First-principles data

crystal & case & functional & remark & work function of the uncoated surface [eV] \\
\hline
bare Al(111) & ordered monolayer of the sulfonic acid C4H10O3S (R-SO3H → RSO3* + ½ H2, R = butyl), 4.15 molecules per nm², 2 per cell & BEEF-vdW on rev-vdW-DF2 geometries & not checked against measurements & 4.27 \\
bare Co(0001) & ordered monolayer of the carboxylic acid C8H8O2 (R-COOH → RCOO* + ½ H2, R = benzyl), 4.76 molecules per nm², 2 per cell & optB88-vdW on rev-vdW-DF2 geometries & not checked against measurements; noisy by about 0.05 eV & 5.23 \\
clean Pt(111) & ordered monolayer of the phosphonic acid C12H24F3O3P (R-PO(OH)2 → RPO3H* + ½ H2, R = 12,12,12-trifluorododecyl), surface density 4.28 molecules per nm², 2 in each cell & optB88-vdW on rev-vdW-DF2 geometries & not checked against measurements; noisy by about 0.05 eV & 6.00 \\
bare Ir(111) & ordered monolayer of the alcohol C10H5F17O (R-OH → RO* + ½ H2, R = 1H,1H,2H,2H-perfluorodecyl), 2.62 molecules per nm², 1 per cell & BEEF-vdW on rev-vdW-DF2 geometries & not checked against measurements & 5.72 \\